DFT results

Formula & System & Functional & Remark & Segregation energy from its most stable site in bulk Ir (negative if bound) [eV] \\
\hline
H diffusion along the coincidence interface of Ir(111) with N-terminated WC-type TaN(0001) & matched at 16:13 surface cells, rotated by 13.9°, TaN strained by 2.7% and 2.7% & r2SCAN meta-GGA & this method missed its lab check; an idealized interface & -1.48 \\